First-principles data

Formula	Space group	Case	Functional	Remark	Result
gas-phase ligand exchange Ru(C2H5)Cp(CO)2 + SiH3N(CH3)2 → Ru(N(CH3)2)Cp(CO)2 + SiH3CH2CH3	-	-	transition-state theory with Eckart tunneling on r²SCAN-D4//ωB97X-D3(BJ)	not checked against measurements; part of the path wasn't followed, so the barrier may be higher	log10(k_∞/cm³ molecule⁻¹ s⁻¹) at 100 °C -49.3; log10(k_∞/cm³ molecule⁻¹ s⁻¹) at 200 °C -42.4; log10(k_∞/cm³ molecule⁻¹ s⁻¹) at 300 °C -37.9; log10(k_∞/cm³ molecule⁻¹ s⁻¹) at 400 °C -34.7
clean Si(111)-2×2 with adatoms	-	band of the scissor of SiH2 bonded to two Si (one mode per cell) at the reacting site after the step Si2H6(g) → Si2H5* + H* (at an adatom and the nearest rest atom (bare Si and bare Si)), 1.5 nm² cell	GGA-PBEsol	not checked against measurements; the product may have lower forms	IR band intensity per simulation cell (electric field along the surface normal) 0.0 km/mol
MgCl2 (10-14)	-	reaction Mg(hfac)* + Cl* + Hhfac(g) → Mg(hfac)2* + HCl(g) at a top Mg atom (originally bonded to 5 Cl), 1.56 nm² supercell	ωB97M-V//r²SCAN+rVV10	not checked against measurements	energy of reaction for ligand uptake -0.39 eV
MgNi2-type NbZn2	-	-	optB88-vdW//rev-vdW-DF2	not checked against measurements	Gibbs energy of formation, harmonic approximation, 200 °C -0.100 eV per atom; Gibbs energy of formation, harmonic approximation, 300 °C -0.091 eV per atom; Gibbs energy of formation, harmonic approximation, 400 °C -0.082 eV per atom
Cl substituting for Sc at the Σ11 (113)[1-10] symmetric tilt grain boundary in L12 Al3Sc	-	substituting for Sc 1.5 Å from the boundary plane, one solute atom per 1.11 nm²	r²SCAN	not checked against measurements	solute segregation energy, referenced to a substitutional site in bulk Al3Sc (negative values favour segregation) -1.71 eV
uncovered (100) face of Si0.5Ge0.5, reconstructed into asymmetric dimers with primitive (2×2) periodicity	-	surface Si atom (bonded to Si and 2 Ge, and to Cl of the adsorbate; 0.5 Å below the adsorbate-free surface's top heavy atom) beside reacted SiMe3Cl (split into C3H9Si (on Ge) and Cl (on Si)), surface coverage 0.82 nm⁻²	HSE06 ΔSCF on r²SCAN+rVV10 geometries	its lab check passed, but had no case like this; one random arrangement of the alloy; other products may be lower	Si 2p3/2 binding energy (referenced to the vacuum level of the adsorbate-free surface, calibrated to one measured line) 105.03 eV; XPS chemical shift of Si 2p3/2 from the substrate component 0.80 eV
bare C54-TiSi2(001) slab	-	inhibitor layer of acetic acid (bound by AcOH → C2H3O2* + H*), grafting density 0.6 molecules/nm², 1.57 nm² simulation cell	r²SCAN+rVV10	the slab has a lower form	fractional surface coverage by the molecules' van der Waals spheres 0.15; maximum gap diameter, d_max 8.4 Å; mean height of the topmost atoms of the molecules above the surface 3.6 Å
amorphous InGaZnO4 generated with a cooling rate of 270 K/ps	-	Zn atom (bonded to 3 O; to 4 O without the defect; 1.98 Å from the defect) at an O vacancy (charge 0; the missing O was bonded to 2 In and 2 Zn; nearest metals In at 1.4 Å, Zn at 2.0 Å, Zn at 2.0 Å, Zn at 3.3 Å and Ga at 3.3 Å)	LAK on r²SCAN geometries	such values missed their lab check; a learned potential made the glass; the structure isn't a minimum in HSE06; includes a lasting rearrangement of the glass; the sign means little, as η is near 1	⁶⁷Zn quadrupole coupling C_Q (eQV_zz/h) 17.7 MHz
CH3C on CsCl-structured RuSi(110), mixed Ru/Si termination	-	-	optB88-vdW//rev-vdW-DF2	the same calculation in rev-vdW-DF2 missed its lab check	reaction energy of formation from gaseous CH4 and gaseous H2 1.91 eV
Si substituting for Mo at the Σ3 (111)[1-10] symmetric tilt grain boundary in bcc Mo	-	one Si atom per 0.17 nm² of boundary, pulled along its normal at 0 K with the lateral lattice held, 30-site bicrystal 4.5 Å across at its narrowest with boundaries 14 Å apart	GGA-PBEsol	not checked against measurements; usually a few % past an instability	ideal tensile strength (ITS, max. normal stress) 31.1 GPa
wurtzite GaN with La on 8.33% of the cation sites	-	(0001) film at -2% biaxial strain, one quasi-random Ga44La4N48 cell	r²SCAN+rVV10	-	effective coordination number of Ga 4.0; mean Ga bond length 1.938 Å; effective coordination number of La 4.0; mean La bond length 2.304 Å; effective coordination number of N 3.8; mean N bond length 1.943 Å
N-substituted o-ZrO2 (Pca2₁, polar) with N on 6.25% of anion sites and compensating vacancies on 3.12% of O sites	-	Zr32O58N4 supercell, cell shape and volume relaxed to zero stress	HSE	not checked against measurements; the polar phase is strongly distorted; a more distorted form of the stress-free polar phase is lower	computed E_gap (counting any defect levels) 4.51 eV
La3Pd5Si	Imma	DFT-r2SCAN optimised structure, a_0 < c_0 < b_0	r²SCAN	-	⟨v_F⟩ 3.30 ×10⁵ m/s
a-Ga2O3	-	Ga atom (bonded to 5 O; 3.98 Å from the defect) at interstitial H (charge -1; as a hydroxyl; nearest metals Ga at 2.4 Å, Ga at 2.7 Å, Ga at 3.6 Å, Ga at 3.7 Å and Ga at 3.7 Å)	r²SCAN	not checked against measurements; a learned potential made the glass; metals trap two of the electrons, and in HSE06 such forms are almost never as stable as charge +1; without the cell's charged background, about 0.2 eV higher per unit of positive charge; with the core hole its sign may differ	ΔE_B(Ga 1s, initial state) with respect to the pristine-film Ga average -0.46 eV; initial-state Ga 1s core-level binding energy shift relative to the same atom in the defect-free structure 0.01 eV
gas-phase dissociative electron attachment e⁻ + hfac → CF3CCHC(O)CF3 + O⁻	-	parent molecule: the neutral radical of the hexafluoroacetylacetonato ligand	r²SCAN-D4//ωB97X-D3(BJ)	not checked against measurements	thermochemical threshold at 0 K 3.91 eV
electron-induced loss of a singly charged fluorine cation from gas-phase HfF3(OH) leaving neutral HfF2(OH) and 2 free electrons	-	-	B2GP-PLYP-D3(BJ)//ωB97X-D3(BJ)	not checked against measurements	thermochemical threshold at 0 K 24.29 eV
a Si dangling bond (backed by three Si) near the interface of HfO2 on Si(001)	-	0.7 Å into the Si from interface 2, the lower (001) face of Si against HfO2, total charge 0, reaction: Si• + HCl → Si-Cl + H	HSE	one path at one site in one model; the bonds that change differ from those named; the released atom ends up bonded, not free; an end point may not be fully relaxed; not checked against measurements	activation energy of the forward reaction 0.14 eV
α-AlF3(01-12) with one added AlF3 unit	-	ligand transfer F* + SiHCl(CH3)2 → Cl* + SiHF(CH3)2, which hands Cl to the added Al atom (originally bonded to 5 F), 1.92 nm² cell	HSE06-D3(BJ)//r²SCAN+rVV10	r2SCAN+rVV10 missed its lab check on barriers	activation energy from the adsorbed state 1.42 eV; ΔE_TS (relative to the separated reactants) 0.36 eV; backward barrier from the adsorbed product state 0.41 eV
WCp adsorbed on W(110)	-	-	RPBE//rev-vdW-DF2	the same calculation in rev-vdW-DF2 missed its lab check	formation energy referenced to solid W and gas-phase CH4 and H2 5.95 eV
gaseous tetramethoxysilane (Si(OMe)4)	-	Si atom (bonded to 4 O), isolated-molecule calculation	RPBE ΔSCF on r²SCAN+rVV10 geometries	-	Si 2p3/2 XPS binding energy on the vacuum scale with single-line experimental calibration 107.56 eV; XPS chemical shift of Si 2p3/2 vs. Si bonded to 4 H in SiH4(g) 0.46 eV
α-beryllia	-	substitutional phosphorus impurity at the beryllium site (P_Be)	HSE	-	highest stable charge q 3 e; minimum stable charge state -3 e
ligand redistribution WF6(g) + Si2H6(g) → WHF5(g) + SiH3SiH2F(g)	-	-	ωB97X-D3(BJ)	-	length of the first reactant's tungsten–fluorine bond undergoing reaction 1.84 Å; Mayer bond order of the first reactant's reacting tungsten–fluorine bond 1.09; Hirshfeld atomic charge on tungsten in reactant 1 0.99 e; reacting Si-H bond distance in reactant 2 1.49 Å; MBO of the reacting Si–H bond in reactant 2 0.95; partial atomic charge (Hirshfeld) on the reacting silicon of the second reactant 0.2 e
bare Ru(0001) surface	-	ordered monolayer of the thiol C11H24OS (R-SH → RS* + ½ H2, R = 11-hydroxyundecyl)	r²SCAN+rVV10 on rev-vdW-DF2 geometries	this kind of calculation missed its lab check	energetically most favorable coverage on a per-molecule basis (out of 3.97, 4.54 and 5.29) 3.97 molecules/nm²
amorphous Ga-Zn-O with Ga:Zn = 2:1	-	O atom (bonded to 1 Ga and 2 Zn at 1.81 to 1.94 Å), defect-free, melt-quenched sample 2	r²SCAN	such values missed their lab check; a learned potential made the glass	C_Q(¹⁷O) -3.93 MHz; EFG tensor asymmetry 0.54
a-TiO2 slab with 4.1 surface OH per nm²	-	MoO2Cl2 adsorbed on a full inhibitor layer of acetic acid (bound by AcOH + OH* → C2H3O2* + H2O; 4.1 per nm²), less one molecule per cell,, surface cell area 1.46 nm²	optB88-vdW//r²SCAN+rVV10	not checked against measurements; one patch of a glass that a learned potential made	ΔE_ads for the molecularly adsorbed state (negative = stable) -0.98 eV
beta-silicon nitride	-	substitutional carbon impurity at the nitrogen site neighboring a nitrogen vacancy (C_N–V_N), charge +2, on the N site with 3 Si at 1.73 Å and the N site with 3 Si at 1.73 to 1.74 Å, atom: Si with 1 C at 1.68 Å and 2 N at 1.69 Å, 1.7 Å from the defect	HSE06 ΔSCF on r²SCAN geometries	such values missed their lab check; the frozen core may make Si's shifts 10 to 20% too large	Si 2p core-level shift relative to the perfect crystal 0.30 eV
gas-phase dissociative ionization e⁻ + HNEtMe → CH2NHMe⁺ + CH3 + 2 e⁻	-	parent molecule: ethylmethylamine	CCSD(T)//ωB97X-D3(BJ)	-	thermochemical threshold at 0 K 9.23 eV
zinc-blende gallium(III) phosphide	F-43m	gallium vacancy (V_Ga), most favourable atomic arrangement for each defect charge	DD-r²SCAN	not checked against measurements	(−1/−2) CTL above the VBM 0.88 eV; d(E_T − E_V)/dp, -1/-2 level -11 meV/GPa; ∂(E_CBM − ε(-1/-2))/∂P -6 meV/GPa
amorphous In-Ga-Zn oxide (In:Ga:Zn = 2:2:1)	-	Ga atom (bonded to 4 O; 3.75 Å from the defect) at interstitial H (charge +1; as a hydroxyl; nearest metals Ga at 2.2 Å, Ga at 2.5 Å, Ga at 2.7 Å, In at 2.8 Å and Ga at 3.3 Å)	HSE06 on r²SCAN geometries	such values missed their lab check; a learned potential made the glass	⁷¹Ga NMR quadrupolar coupling parameter C_Q -13.8 MHz
single gas-phase pair of neutral P and Ca atoms	-	spin treatment: unrestricted, state: lowest found	scalar-relativistic r²SCAN	-	net unpaired electron count at an internuclear distance of 1 Å 1; net unpaired electron count at an internuclear distance of 1.1 Å 1; net unpaired electron count at an internuclear distance of 1.2 Å 1; net unpaired electron count at an internuclear distance of 1.3 Å 1; net unpaired electron count at an internuclear distance of 1.4 Å 1; net unpaired electron count at an internuclear distance of 1.5 Å 1
reaction HCl* + O* → OH* + Cl* on Al-terminated γ-TiAl(110)	-	-	RPBE//rev-vdW-DF2	-	reaction barrier referenced to the separately adsorbed reactants 0.15 eV
monoclinic Hf0.5Zr0.5O2, space group P21/c, doped with zinc (3.12% of cation sites) and containing 1.56% compensating oxygen vacancies	-	in-plane lattice fixed to the polar phase's (001) plane at -2% biaxial strain, most stable orientation of this phase, one Zr16Hf15ZnO63 special quasirandom structure	r²SCAN+rVV10	-	average Bader charge of Zn 1.37 e; average Bader charge of Hf 2.71 e; average Bader charge of Zr 2.67 e; average Bader charge of O -1.35 e